Y2Ga3Al3 in R-3m, (0001) surface, 9.3 Å film by HSE06 (remark: doubtful: it includes the strain energy of another functional's geometry) -> γ_surf 1.12 J/m²
Pt4Pd4Zn in I4/mmm, (110) surface, 11.6 Å film by LDA -> near-Fermi-level density of states (DOS, window half-width ≈ 0.2 eV) 1.245 states/eV per atom
ordered Cs2K0.5Li0.5FeF6 in R-3m by PBEsol+DMFT -> max. long-lived d moment (PM state) 4.802 Bohr magnetons, maximum equal-time d-shell moment 4.820 Bohr magnetons
Ga2Hf6Ni in P-62m by PBEsol -> elastic stiffness coefficient c33 200.2 GPa, elastic stiffness coefficient c44 75.11 GPa, Poisson's ratio from the Hill-averaged bulk and shear moduli 0.282